First-principles data

Sr2PtN2 (I4/mmm), neutral N vacancy / DFT-r2SCAN / change of the net moment by a vacancy 3 μB
stannite Cu2CdSnSe4 (I-42m), neutral Se vacancy / DFT-r2SCAN / change of the net moment by a vacancy 0.00 μB
Cu₃AsTe₄ (I-42m), neutral Te monovacancy / r2SCAN+rVV10 / change of the net moment by a vacancy 0.00 μB
Ga2Te5 (I4/m), neutral Ga vacancy / r2SCAN+rVV10 / change of the net moment by a vacancy 0.88 μB
AgPbSbTe₃ (Imm2), neutral Ag monovacancy / r2SCAN+rVV10 / change of the net moment by a vacancy 0.00 μB
HgSnS (P2₁/m), neutral Sn monovacancy / r2SCAN+rVV10 / change of the net moment by a vacancy 0.00 μB
MnWO4 (P2/c), neutral Mn vacancy / r2SCAN+U / change of the net moment by a vacancy 7 μB
rock-salt ThN (Fm-3m), neutral N vacancy / DFT-PBEsol / change of the net moment by a vacancy 0.00 μB